DFT results

HSE predicts that a (110)-oriented Cs2KIrH6 surface in Fm-3m (6.2 Å film) has a surface energy of 0.3 J/m2.

LDA predicts that a (100)-oriented InGaSSe surface in Pmn21 (5.8 Å film) (remark: doubtful: it includes the strain energy of another functional's geometry) has a surface energy of 0.7 J/m2.

r²SCAN gives a (110)-oriented ordered Hg0.5Zn0.5Te surface in I-42d (13.4 Å film) a surface energy of 0.2 J/m2.

revTPSS predicts that a (110)-oriented K2Pd3Te4 surface in Fmmm (11.4 Å film) (remark: doubtful: it includes the strain energy of another functional's geometry) has a surface energy of 0.6 J/m2.